First-principles data

HSE06 gives SrO in P63/mmc a shear modulus (Hill average) of 48.08 GPa, a Young's modulus (Hill average) of 122.3 GPa, an elastic constant C11 of 157.0 GPa, an elastic constant C12 of 67.28 GPa, an elastic constant C13 of 29.42 GPa and an elastic constant C33 of 239.4 GPa. When SrO (Fm-3m) is measured, the shear modulus is 58.7 GPa. When SrO (cubic, Fm-3m) is measured, the Young's modulus is 143 GPa (293 K, polycrystal average from single-crystal data).